Computed values

Ni4B3 (space group C2/c), r2SCAN structure, axes b < a < c by LAK + Boltzmann transport with a constant mean free path (remark: the same calculation in r2SCAN missed its lab check) → apparent carrier density 1/(e·abs(⟨RH⟩)) at 295 K 5.79 ×10²² cm⁻³, μH/λ at 295 K (mean free path λ in nm) 0.665 cm²/Vs
GeSi3 (space group P-4m2), interstitial Al, an ordered alloy, with the pure elements as reservoirs by rev-vdW-DF2 with HSE06 band edges (remark: a lower state may be missing; not checked against measurements) → E_form (EF at midgap) 2.48 eV, preferred defect charge q with the electron chemical potential at mid-gap 1 e
gas-phase reaction SiH(NMe2)3 + NH3 → SiH(NH2)(NMe2)2 + HNMe2 by CCSD(T)//PBE0-D3(BJ) (remark: not checked against measurements) → ΔrH(298 K) 5.8 kJ mol⁻¹
amorphous Ga-Zn oxide (Ga:Zn = 2:1), O atom (bonded to 3 Ga; 3.09 Å from the defect) at an O vacancy (charge +2; the missing O was bonded to 3 Ga; nearest metals Ga at 2.0 Å, Ga at 2.2 Å, Ga at 2.4 Å, Zn at 3.1 Å and Ga at 3.1 Å) by HSE06 on r2SCAN geometries (remark: such values missed their lab check; a learned potential made the glass) → C_Q(¹⁷O) 6.26 MHz
O vacancy with added N near the amorphous Al2O3/amorphous InGa3Zn2O8 interface, 0.8 Å into the amorphous InGa3Zn2O8 from interface 2 by TASK (remark: one site in one model; the glass itself may hold the carrier; includes a wider rearrangement of the stack; the same calculation in HSE06 missed its lab check) → trap energy ET − EV for the +4/+3 transition, with respect to the a-InGa3Zn2O8 valence band 0.38 eV, trap energy ET − EV for the +3/+1 transition, with respect to the a-InGa3Zn2O8 valence band 0.29 eV
the gas-phase reaction AuMe(C2Me2) → AuMe + butyne, C2Me2: 2-butyne, butyne: 2-butyne by ωB97M-V//PBE0-D3(BJ) (remark: this method missed its lab check) → bond dissociation enthalpy at 298 K 118.2 kJ mol⁻¹, reaction free energy at 298 K and 1 bar 78 kJ mol⁻¹, reaction free energy at 500 K and 1 bar 50 kJ mol⁻¹, reaction free energy at 700 K and 1 bar 23 kJ mol⁻¹
the gas-phase dissociation IrO4⁻ → IrO3⁻ + O by ωB97M-V//ωB97X-D3(BJ) (remark: not checked against measurements; unsure, as CCSD(T) disagrees) → dissociation energy (T = 0 K) 2.30 eV
amorphous Al2O3 with 7.2 OH groups/nm², O atom (in a molecule with no bond to the surface; bonded to Ru; one of 4 alike) of intact adsorbed RuO4, coverage 0.90 per nm² by r2SCAN+rVV10 (remark: one small patch, and a learned potential made the glass; the surface is metastable, as it has a lower form) → d(O–Ru) 1.69 Å, vertical position with respect to the top non-H surface atom prior to adsorption 0.6 Å
Si(110) with adsorbed H covering the rest of the surface, band of the symmetric Ge-H stretch of GeH3 bonded to Si (one mode per cell) at the reacting site before the step GeH3* → GeH* + H2(g) (at two bonded surface atoms (Si-GeH3 and Si-H)), 1.3 nm² cell by rev-vdW-DF2 (remark: not checked against measurements) → IR band intensity per simulation cell (electric field along the surface normal) 42 km/mol
gas-phase bond fission of GeF4 yielding GeF3 + F by CCSD(T)//ωB97X-D3(BJ) (remark: not checked against measurements) → energy required to break the bond at T = 0 K 5.43 eV
SiO2 on the polar faces of 4H-SiC, O atom (bonded to 2 Si at 1.59 to 1.63 Å with an angle of 127°; 1.6 Å from the defect's centre; 2.8 Å into the amorphous SiO2 from the interface at the Si face (0001) of 4H-SiC) at a Si dangling bond (backed by three O) (charge +1; 4.3 Å into the amorphous SiO2 from the interface at the Si face (0001) of 4H-SiC) in a stack by r2SCAN ΔSCF on HSE06 geometries (remark: atoms' shifts narrowly missed their lab check; one small model of the interface) → O 1s core-level shift (CLS) referenced to the same atom in the defect-free cell 1.53 eV
Ir(111) (clean surface), C atom (bonded to H, 2 C and Co; one of 5 alike) of intact adsorbed CoCp2, coverage 0.98 per nm² by r2SCAN ΔSCF on r2SCAN+rVV10 geometries (remark: not checked against measurements; partly dissociated, with a bond stretched by over 18%) → shift in C 1s core ionisation energy (binding energy plus adsorbate-free surface work function) relative to carbon attached to 4 H in CH4 gas -1.25 eV, C 1s BE shift due to initial-state effects, relative to C with bonds to 4 H in CH4 vapor, with the adsorbate-free surface's WF added 2.78 eV, screening contribution to the C 1s binding energy shift with respect to C bound to 4 H in gaseous CH4, with the work function of the adsorbate-free surface added -4.03 eV
[MoCl6]⁻ in aqueous solution, octahedral, doublet by B3LYP-D4/C-PCM with no outer waters → smallest bond length between Mo and Cl 2.345 Å, maximum Mo–Cl bond length 2.366 Å
one Ar atom on free-standing graphene with a divacancy whose 4 rim atoms are replaced by O by RPBE-D3(0) on r2SCAN+rVV10 geometries (remark: r2SCAN+rVV10 missed its lab check on the few such cases measured) → energy of the physisorbed state relative to the separated adsorbate and surface -0.088 eV
H at an interstitial site in a-Ga2O3, 180-atom sample no. 2, Fermi level at the conduction band minimum, against ½H2 by HSE06 (remark: a learned potential made the glass; the activation energy is too high, to judge by measurements) → ΔEf(min) + ΔEm(long-range) for charge state +1 1.18 eV
aqueous [Mn(NH3)6]³⁺, octahedral, quintet by ωB97M-V/SMD//B3LYP-D4 with no outer waters → lowest Wiberg bond order from Mn to ammonia 0.20, highest Wiberg bond order from Mn to ammonia 0.38
amorphous In-Zn oxide (In:Zn = 5:1), In atom (bonded to 6 O; 2.92 Å from the defect) at interstitial H (charge +1; as a hydroxyl; nearest metals Zn at 2.2 Å, In at 2.5 Å, In at 2.5 Å, Zn at 2.7 Å and In at 2.8 Å) by r2SCAN (remark: such values missed their lab check, which had only other elements; a learned potential made the glass) → ¹¹⁵In nuclear quadrupole coupling constant (C_Q) 114 MHz, quadrupolar asymmetry parameter ηQ 0.60
dissociation of Al(CH3)2Cl* into Al(CH3)2* and Cl* on the Al-terminated θ-CuAl2(001) surface precovered with 10.9 N atoms/nm², 1.46 nm² cell by RPBE//rev-vdW-DF2 (remark: the surface itself rearranges; may include a further rebuilding of the surface) → forward barrier Ea,fwd, referenced to the adsorbed reactant 0.85 eV, reverse Ea relative to isolated adsorbed products 0.05 eV
bare Cu(111) slab, HfCl4 adsorbed, 0.88 nm² cell by optB88-vdW//r2SCAN+rVV10 (remark: not checked against measurements) → E_ads of the molecule (negative = bound) -0.78 eV
amorphous In2O3 (a-In2O3), O atom (bonded to 4 In at 2.22 to 2.47 Å), defect-free, quenched sample 4 by r2SCAN with semicore states (remark: such values missed their lab check; a learned potential made the glass) → C_Q(¹⁷O) -2.74 MHz
breakdown of CHCH(O)CHCHC already adsorbed on tungsten (110) into CCHCHCHO* and CH* by harmonic transition-state theory on rev-vdW-DF2 (remark: this method missed its lab check on barriers) → log₁₀ of the forward rate constant kf (s⁻¹) at 200 °C 9.6, log₁₀ of the forward rate constant kf (s⁻¹) at 300 °C 10.3, log₁₀ of the forward rate constant kf (s⁻¹) at 400 °C 10.8, log10(k_rev/s⁻¹) at 300 °C, per site at unit coverages 0.4
second transition state in the aqueous cleavage of the Si-Si bond of Si(SiH3)(NH2)(OH)-SiH3 (a cluster model of silicon with nitrogen) by OH⁻, 3 further explicit waters, etchant at 1 mol/L, associative path; at this point: Si-Si breaks by B3LYP-D4/C-PCM → interatomic distance r(Si-Si) for the bond to the departing group 3.042 Å, magnitude of the imaginary wavenumber 96 1/cm
zinc-blende Si0.5Ge0.5, B at the Si position adjacent to a vacancy on the Ge sublattice, an ordered alloy, net spin 1 μB at charge 0 and 0 μB at charge -1 by HSE06 (remark: the same atoms are lower as another defect; the spin is unsure; such barriers missed their lab check, and real ones can be far lower) → Eb (Marcus), electron capture, q = 0 0.14 eV, non-radiative hole-capture barrier by Marcus theory, starting from charge state -1 0.03 eV
amorphous In-Ga-Zn oxide (In:Ga:Zn = 2:2:1), O atom (of a hydroxyl; neighbours Ga at 1.83 Å (which has 4 O), In at 2.16 Å (6 O); H at 1.004 Å; 1.0 Å from the defect) at interstitial H (charge +1; as a hydroxyl; nearest metals Ga at 2.3 Å, Ga at 2.5 Å, Ga at 2.6 Å, In at 2.7 Å and In at 3.5 Å), 1 eV broadening, energy scale calibrated to ZnO's measured peak by r2SCAN with half a core hole (remark: such values missed their lab check; a learned potential made the glass; includes a lasting rearrangement of the glass) → O K-edge XANES onset energy at σ = 0.25 Mb 533.64 eV, centroid energy of the O K-edge absorption spectrum between 528 and 548 eV 540.27 eV, O K-edge NEXAFS peak position (1st of 4) 535.9 eV, energy position of oxygen K-edge XANES peak 2 of 4 538.5 eV, photon energy at the 3rd of 4 O K-edge absorption maxima 541.1 eV, E_peak (O K-edge XAS, peak 4 of 4) 544.7 eV
Mo (space group Im-3m), unsupported 0.63-nm-thick nanosheet with (100) faces, made, 4 atomic layers, with 10.1 F atoms/nm² adsorbed in an ordered layer on the top face, 300 K, current along [001] by r2SCAN (remark: not checked against measurements) → ballistic electrical conductance per unit transverse length 6.84 G₀/nm, area-normalized ballistic conductance 0.840 ×10¹⁵ S/m², ballistic conductance per area normalized to the bulk value 0.683, σ/σ_bulk (same constant τ) 0.433
breakdown of CHNH2 already adsorbed on rhodium (111) into NH2* and CH* by rev-vdW-DF2 (remark: this method missed its lab check) → forward barrier Ea,fwd, referenced to the adsorbed reactant 1.04 eV
yttrium and cerium co-doped monoclinic HfO2 (P21/c) on 12.5% and 6.25% of cation sites respectively, with 3.12% of O sites vacant for charge compensation, stress-free, one quasi-random Hf26Y4Ce2O62 cell by r2SCAN+rVV10 (remark: not checked against measurements; the polar phase is strongly distorted) → relative energy (polar Pca2_1 phase = 0) 8.8 meV per formula unit
Y-substituted wurtzite Al0.75Sc0.25N (16.7% cation-site substitution), (0001) film at -3% biaxial strain, one quasi-random Al28Sc12Y8N48 cell, uniform polarization reversal through the layered hexagonal structure by r2SCAN (remark: the same calculation in r2SCAN+rVV10 missed its lab check; real films switch at far lower fields) → theoretical intrinsic coercivity from the steepest slope of the polarization-reversal path, forward 38.8 MV/cm, homogeneous-switching coercive field from the path's steepest slope, backward 38.2 MV/cm
bare Cu(111) surface versus a methylated amorphous SiO2 surface used to model SiOCH, with 2.8 Si-CH3 and 1.4 OH per nm², initial uptake of bis(cyclopentadienyl)ruthenium after the inhibitor 3-hexyne (100 Pa; a layer with a one-molecule gap in each cell wherever it stays), precursor at 10 Pa by transition-state theory on optB88-vdW//r2SCAN+rVV10 (no better than guessing on published processes) (remark: r2SCAN+rVV10 missed its lab check on sticking probabilities; first steps on ideal surfaces, not a film's selectivity; one patch of a glass that a learned potential made; the slab may have a lower form; this approach missed its lab check on selectivity; uptake on Cu(111) is rough; uptake on SiOCH may be too low) → log10[uptake rate on Cu(111) / uptake rate on SiOCH] at 150 °C 11.2, log10[uptake rate on Cu(111) / uptake rate on SiOCH] at 250 °C 8.3, log10[uptake rate on Cu(111) / uptake rate on SiOCH] at 350 °C 6.5
reaction Ru(Me-amd)2(CO)2(g) + 4 HCOOH(g) → Ru(s) + 4 HCN(g) + 10 CO(g) + 11 H2(g), Me-amd: N,N'-dimethylacetamidinate by optB88-vdW//rev-vdW-DF2 (remark: this method missed its lab check, putting depositions too far uphill) → electronic energy of reaction 18.40 eV, reaction free energy at 200 °C with each gas at 1 bar 2.12 eV, reaction free energy at 300 °C with each gas at 1 bar -0.62 eV, reaction free energy at 400 °C with each gas at 1 bar -3.38 eV
gas-phase conversion of HfF4 to Hf(HCOO)F3 via protonolysis by HCOOH with release of HF by ωB97X-D3(BJ) → distance between the newly bonded Hf and O atoms in the first product 2.18 Å, Mayer bond order of the new Hf-O bond in the first product 1.04, q_Hf (Hirshfeld, product 1) 0.96 e, newly formed H–F bond distance in product 2 0.93 Å, MBO(H–F) for the new bond in the second product 0.97
yttrium-doped tetragonal Hf0.5Zr0.5O2 (space group P42/nmc) with Y on 6.25% of its cation sites and compensating vacancies on 1.56% of its O sites, clamped to the polar phase's (111) plane at +2% biaxial strain, in its own lowest orientation, one quasi-random Hf15Zr15Y2O63 cell by HSE06 on r2SCAN+rVV10 geometries (remark: the same calculation in r2SCAN+rVV10 missed its lab check; the tetragonal cell is distorted, and is tetragonal only on average) → energy relative to the polar orthorhombic Pca2_1 film 11.0 meV per formula unit